| compound | case | theory | remark | s.d. of the q = 0 defect formation energy (DFE) among sites next to voids [eV] |
|---|---|---|---|---|
| interstitial N2 in amorphous InGaZnO_x (In:Ga:Zn = 4:1:1) | n-type limit with E_F at the CBM, vs. N2 gas | HSE06 (relaxed in HSE06) | a learned potential made the glass; not checked against measurements; without dispersion | 0.33 |